Computed values

crystal; symmetry; system; method; remark; result
tetragonal (P42/nmc) phase of ZrO2 doped with Be on 3.12% of cation sites, with 1.56% of the O sites vacant for charge compensation; -; zero pressure, one Zr31BeO63 SQS; LDA; the same calculation in r2SCAN+rVV10 missed its lab check; relative energy with respect to the ferroelectric Pca2_1 phase -24.5 meV per formula unit
Si(OSiH3)3-OH cluster model of SiO2 at the second transition state of silicon–oxygen bond scission by H2PO4⁻ in aqueous medium; -; "3 further explicit waters, etchant at 1 mol/L, associative path; at this point: Si-O breaks and H transfer"; B3LYP-D4/C-PCM; -; "Si–O(leaving group) distance 1.857 Å; magnitude of the unstable-mode frequency 668 1/cm"
Ru(0001) with 1 ML of H in fcc sites; -; "C atom (in CHOS; bonded to H, O and S) of reacted COS (turned into CHOS (with H from the slab, on Ru)), surface coverage 0.99 nm⁻²"; r2SCAN+rVV10; other products may be lower; "C–H bond length 1.11 Å; C–O bond length 1.18 Å; C–S bond length 1.88 Å; height relative to the topmost heavy atom of the surface before adsorption 3.1 Å"
an isolated pair of neutral Al and V atoms; -; lowest electronic state found, spin-unrestricted; scalar-relativistic Hartree-Fock; unlike r2SCAN's; "number of spin-up minus spin-down electrons with the atoms 1.5 Å apart 6; number of spin-up minus spin-down electrons with the atoms 1.6 Å apart 6"
amorphous HfF4; -; reaction Hf* + 4 F* + 2 CH4(g) → Hf vacancy + HfF2(CH3)2(g) + 2 HF(g) at a top Hf atom (originally bonded to 6 F), 1.39 nm² cell; ωB97M-V//r2SCAN+rVV10; "r2SCAN+rVV10 missed its lab check on which materials etch; one site of one small amorphous model"; net reaction energy per atom removed 7.61 eV
free pair of neutral copper and rhodium atoms; -; lowest electronic state found, interaction energy divided by the bare nuclear Coulomb repulsion; scalar-relativistic r2SCAN; not checked against measurements; "screening function χ at an internuclear separation of 0.3 Å 0.132; screening function χ at an internuclear separation of 0.35 Å 0.103; screening function χ at an internuclear separation of 0.4 Å 0.0818; screening function χ at an internuclear separation of 0.45 Å 0.0660; screening function χ at an internuclear separation of 0.5 Å 0.0537; screening function χ at an internuclear separation of 0.6 Å 0.0336"
an O vacancy near the interface of amorphous HfO2 on amorphous InGaZnO4; -; 2.0 Å into the amorphous InGaZnO4 from interface 2, total charge 0, reaction: the O vacancy + H2 → 2 H on its cations; r2SCAN; "one path at one site in one model; not checked against measurements"; "forward energy barrier 0.78 eV; back-reaction barrier, Eb,rev 1.09 eV; reaction energy ΔEr (EFS − EIS) -0.31 eV"
RuAl (ruthenium monoaluminide); Pm-3m, cubic; suspended (100)-oriented film, 0.75 nm in thickness,, 5 atomic layers, Al-terminated on both sides, ordered N adlayer of 5.6 atoms/nm² on the top surface; RPBE on rescaled r2SCAN geometries; not checked against measurements; nitrogen adsorption energy ΔE_ads per adatom (referenced to ½ N2, negative if favorable, without zero-point correction) 0.50 eV
aqueous complexation reaction [In(H2O)6]³⁺ + C6H5O⁻ = [In(C6H5O)(H2O)5]²⁺ + H2O; -; ligand, in any protonation state: phenolate; r2SCAN-D4/SMD//B3LYP-D4 with 12 explicit outer waters; "the same calculation in ωB97M-V/SMD missed its lab check; the method's mean absolute error on like measurements is 1.9 log units"; log K for binding at 25 °C 5.1
Si₂Ge-back-bonded Ge dangling bond near the interface of SiO2 with strain-free Si0.5Ge0.5(001); -; 0.9 Å into the Si0.5Ge0.5 from interface 1, total charge 0, reaction: Ge• + H2 → Ge-H + H; LC-ωPBE; "one path at one site in one model; the released atom ends up bonded, not free; the same calculation in HSE06 missed its lab check"; "forward energy barrier 1.31 eV; back-reaction barrier, Eb,rev 1.25 eV; reaction energy ΔEr (EFS − EIS) 0.05 eV"
reaction cyclo[CCHCHCHCH]* → cyclo[CCCHCHCH]* + H* on Si-terminated TaSi2(10-12); -; -; rev-vdW-DF2; this method missed its lab check; activation barrier relative to the adsorbed reactant 0.92 eV
amorphous InGaZnO4 of low density (4.75 g/cm³); -; "O atom (bonded to 1 In, 1 Ga and 1 Zn; 2.77 Å from the defect) at interstitial H (charge -1; as H on metal; nearest metals In at 1.7 Å, Ga at 2.8 Å, Ga at 3.5 Å and Zn at 3.7 Å)"; r2SCAN; "such values missed their lab check; a learned potential made the glass; usually not the lowest form at this charge; the sign means little, as η is near 1"; "C_Q(¹⁷O) 4.99 MHz; electric field gradient asymmetry parameter 0.92"
InBr3 on the hydroxylated (0001) face of alpha-phase Al2O3 bearing 15.3 bridging OH nm⁻²; -; molecular adsorption, coverage 0.73 nm⁻²; ωB97M-V//r2SCAN+rVV10; "not checked against measurements; counts from the monomer, though the vapour can be largely dimers"; energy of adsorption, negative when adsorption is favorable -2.42 eV
SiH3F(ads) on W(110); -; -; detailed balance with unit sticking on r2SCAN+rVV10//rev-vdW-DF2; the same calculation in rev-vdW-DF2 missed its lab check on binding energies; "desorption rate constant at 200 °C, log10(k/s⁻¹) -17.6; desorption rate constant at 300 °C, log10(k/s⁻¹) -11.6; desorption rate constant at 400 °C, log10(k/s⁻¹) -7.5"
a-SiO2 with a surface OH coverage of 4.1 per nm²; -; reaction O-H* + MoCl5 → O-MoCl4* + HCl, lateral cell area 1.45 nm², under 10 Pa of gas; transition-state theory on HSE06-D3(BJ)//r2SCAN+rVV10; "r2SCAN+rVV10 missed its lab check on sticking probabilities; a lower path may exist; one patch of a glass that a learned potential made; the slab has a lower form"; "activation energy of the reaction from the adsorbed state, from the local Arrhenius slope at 250 °C 0.59 eV; decadic logarithm of the rate coefficient in s⁻¹ for reaction out of the adsorbed state at 250 °C 7.6; base-10 logarithm of the reverse rate coefficient in s⁻¹ at 250 °C 9.3; log10 γ (γ = reaction probability per collision) at 250 °C -0.3"
gaseous BF2(OH); -; name: difluoro(hydroxy)borane; r2SCAN-D4//ωB97X-D3(BJ); not checked against measurements; "first vertical ionization energy 13.52 eV; adiabatic ionization energy 12.66 eV"
solid Fe(thd)3; -; ordered model of a disordered molecular solid, space group C2/c, 4 formula units in the primitive cell, assumed isostructural with the scandium analog; r2SCAN+rVV10//rev-vdW-DF2; the same calculation in rev-vdW-DF2 missed its lab check on differences between like compounds; "vibrationless sublimation energy Δ_subE at 0 K 160.4 kJ/mol; estimated sublimation enthalpy ΔH_sub at 298 K (static ΔE_sub − 2RT) 155.4 kJ/mol"
amorphous Si3N4 with 4.3 NH2 and 4.3 NH per nm²; -; reaction N-H* + MoOF4 → N-MoOF3* + HF, 1.16 nm² cell, gas at 10 Pa; transition-state theory on HSE06-D3(BJ)//r2SCAN+rVV10; "r2SCAN+rVV10 missed its lab check on sticking probabilities; its edge-sharing tetrahedra may be unusually reactive; one patch of a glass that a learned potential made; the slab has a lower form; with estimated vibrations"; "base-10 logarithm of the reverse rate coefficient in s⁻¹ at 250 °C 9.5; log10 γ (γ = reaction probability per collision) at 250 °C 0.0"
surface reaction cyclo[C(CH2CH3)(O)CHCHCHCH](ads) → EtCp(ads) + O(ads) on Ir(111); -; -; optB88-vdW//rev-vdW-DF2; not checked against measurements; reaction energy with each species adsorbed separately -0.39 eV
oxygen-doped wurtzite Al0.75Sc0.25N (6.25% of the anion sites) with 2.08% compensating cation vacancies; -; (0001) film, +2% epitaxial strain, one Al35Sc12N45O3 SQS supercell, single-domain state; PBEsol; not checked against measurements; "elastic modulus C11 280 GPa; elastic modulus C12 125 GPa; elastic modulus C13 116 GPa; elastic modulus C33 177 GPa; elastic modulus C44 105 GPa"
As-terminated In0.5Ga0.5As(001) capped with Al2O3; -; "As atom (bonded to 1 H at 1.51 Å, 1 Al at 2.44 Å, 1 Ga at 2.53 Å and 1 In at 2.65 Å; bonded to the added H; 1.4 Å into the In0.5Ga0.5As from the interface) at a regular As-As bond with added H (charge +1; 1.4 Å into the In0.5Ga0.5As from the interface) in a stack"; HSE06 ΔSCF; "atoms' shifts narrowly missed their lab check; one small model of the interface; the alloy is an ordered stand-in"; As 3d core-level shift relative to the mean binding energy inside defect-free In0.5Ga0.5As 0.60 eV
gaseous HfCp2(NH2)2; -; name: diamidobis(cyclopentadienyl)hafnium; ωB97M-V without VV10//ωB97X-D3(BJ); -; permanent dipole moment (PDM) 0.46 D
the reaction Sc(Me-amd)3(g) → Sc(s) + 3 C2H4(g) + 6 HCN(g) + 9/2 H2(g); -; Me-amd: N,N'-dimethylacetamidinate; r2SCAN+rVV10//rev-vdW-DF2; this method missed its lab check, putting depositions too far uphill; "reaction energy without zero-point or thermal corrections 17.78 eV; Gibbs free energy change at 200 °C for gaseous reactants and products each at 1 bar 7.54 eV; Gibbs free energy change at 300 °C for gaseous reactants and products each at 1 bar 5.75 eV; Gibbs free energy change at 400 °C for gaseous reactants and products each at 1 bar 3.95 eV"
bare NiSi(010), in the setting Pnma, whose b is the shortest axis; -; "F atom (bonded to Si of the surface; one of 2 alike) of reacted XeF2 (split into Xe (on Ni) and 2 × F (on Si)), coverage 0.89 per nm²"; r2SCAN ΔSCF on r2SCAN+rVV10 geometries; "not checked against measurements; the thin slab distorts; the surface is metastable, as it has a lower form; other products may be lower"; "F 1s XPS chemical shift referenced to F bonded to Xe in the free XeF2 molecule after addition of the adsorbate-free surface's work function -1.57 eV; F 1s XPS shift due to initial-state effects, relative to Xe-bound F in XeF2 vapor, after adding the work function of the surface without adsorbate 0.23 eV; final-state relaxation contribution to the F 1s chemical shift from fluorine bonded to xenon in the free XeF2 molecule, vacuum-referenced by adding the adsorbate-free surface's work function -1.80 eV"
an adlayer of CHC on Co/Si-terminated CoSi(100); -; 1.17 nm² cell; rev-vdW-DF2; the surface itself rearranges; "work function at a coverage of 9.4 per nm² 3.83 eV; average Bader charge per adsorbate at a coverage of 9.4 nm⁻² -1.13 e; work function at a coverage of 10.2 per nm² 4.00 eV; average Bader charge per adsorbate at a coverage of 10.2 nm⁻² -1.03 e"
isolated slab with 6 metal-atom layers built from bulk P42/nmc Hf0.5Zr0.5O2 in the (001) orientation; -; indexed on a 3.6 × 3.6 × 5.2 Å cell, Hf and Zr in alternate planes, at +1.5% biaxial strain, bare, held to its symmetry; HSE06 on r2SCAN+rVV10 geometries; "not checked against measurements; keeps its phase only while its symmetry is held; the k-mesh can miss a band edge"; "ionisation energy (mean of both faces) 8.14 eV; electron affinity averaged over both surfaces 3.09 eV; calculated band-gap energy (counting any surface states) 5.0 eV"
corundum divanadium trioxide; R-3c, rhombohedral; -; rev-vdW-DF2; open d shells are described poorly without a U; "highest phonon wavenumber, LO-TO splitting not included 611 1/cm; ZPE 0.071 eV/atom; vibrational entropy S_vib(298 K), per mol f.u. 77.2 J/(mol K)"
YCoGe2; Cmcm, orthorhombic; structure optimized with r2SCAN, axes chosen so that b > a > c; r2SCAN with spin–orbit coupling + Boltzmann transport with a constant mean free path; "the same calculation in r2SCAN missed its lab check; so anisotropic that a polycrystal's value can lie far from the mean"; "low-field Hall coefficient R0 for H ∥ a at T = 295 K 2.95 ×10⁻¹⁰ m³/C; weak-field ordinary Hall coefficient at 295 K with the magnetic field along the b axis 0.458 ×10⁻¹⁰ m³/C; low-field ordinary Hall coeff. (295 K, B ∥ c, n-type negative) 1.51 ×10⁻¹⁰ m³/C; direction-averaged ordinary low-field Hall coefficient RH at 295 K (negative for electrons) 1.64 ×10⁻¹⁰ m³/C"
Pca2_1 ZrO2 (001) slab in vacuum (6 cation layers); -; c as the polar axis, each termination takes up 1 NH3 per cell of area 27 Å², terminations named for their as-cleaved polarity; PBEsol on r2SCAN+rVV10 geometries; "not checked against measurements; the film left that phase as it relaxed, and what it became depends on the search; rough, as the bare film leaves this phase"; E_ads per NH3 on the clean slab (negative if exothermic) -1.452 eV
Ge-doped monoclinic HfO2 (P21/c) with 25% of cation sites substituted; -; zero pressure, one Hf24Ge8O64 SQS; HSE06; the monoclinic phase is strongly distorted; "mean static dielectric constant at fixed strain 19.9; lowest principal clamped static permittivity ε^S 15.0; intermediate principal component of the static permittivity tensor (clamped) 19.7; largest principal static dielectric constant at fixed strain 25.0"
D019 MoIr3; -; monocrystalline with (10-11) top facet, current flow along [-12-10], zero surface specularity; r2SCAN + a Boltzmann size-effect model; "not checked against measurements; its bulk resistivity comes from a calculation that missed its lab check"; "thin-film resistivity at 295 K and 5 nm thickness 23.9 uOhm cm; thin-film resistivity at 295 K and 10 nm thickness 19.3 uOhm cm; thin-film resistivity at 295 K and 20 nm thickness 17.0 uOhm cm"
a 3-atom Sn cluster on Cu(100); -; lowest form found, unreacted with the surface; PBEsol; the same calculation in r2SCAN+rVV10 missed its lab check; "energy gain per atom on clustering of isolated adatoms (positive if clustering is favourable) 0.13 eV; dissociation energy for loss of one atom as an isolated adatom 0.25 eV"